Formula; Symmetry; Case; Theory; Remark; Formation energy [eV]
ordered Ga0.5Al0.5N; P3m1; neutral Al-site vacancy, 36-atom cell, from the pure elements; PET-OMat-S (machine-learned potential); -; 9.19
CoNi3Si8; Pm-3m; neutral Ni-site vacancy, 24-atom cell, from the pure elements; DFT (PBEsol); -; 2.61
Ag6InSn; P4/mmm; neutral In-site vacancy, 32-atom cell, from the pure elements; r2SCAN meta-GGA; -; 0.83
TiNbSi4; Amm2; neutral antisite Nb on the Ti sublattice, 30-atom cell, from the pure elements; r2SCAN meta-GGA; -; 0.56
SnSi3C2Ge2; P3m1; neutral antisite Ge on the Sn sublattice, 32-atom cell, from the pure elements; DFT (PBE); doubtful: it includes the strain energy of another functional's geometry; -0.31
theta-Al2O3; -; neutral Al-site vacancy (6-fold site), 30-atom cell, O-rich; DFT (PBEsol); -; 5.00
ordered In0.5Al0.5N; P3m1; neutral In-site vacancy, 36-atom cell, from the pure elements; DFT (PBEsol); -; 6.46
Ta3Nb2VN6; P3; neutral Nb-site vacancy (6-fold site), 36-atom cell, from the pure elements; r2SCAN meta-GGA; doubtful: it includes the strain energy of another functional's geometry; 4.85